{"formula": "RbCs4Cl5", "sg": "I4/mmm", "xc": "r²SCAN + SOC", "energy separation of the spin-split valence bands [meV]": 0.00, "α (VB spin splitting) [eV Å]": 0.00, "SOC-induced conduction-band spin splitting [meV]": 0.00, "conduction band spin splitting parameter α_c [eV Å]": 0.00}
{"formula": "Sn2AuAgLa2", "sg": "P3m1", "xc": "r2SCAN", "La-5d N(E_F) per eV per La atom": 0.16, "La-4f N(E_F) per eV per La atom": 0.012, "Ag-4d N(E_F) per eV per Ag atom": 0.010, "Au-5d N(E_F) per eV per Au atom": 0.016, "Sn-5s N(E_F) per eV per Sn atom": 0.001, "Sn-5p N(E_F) per eV per Sn atom": 0.034}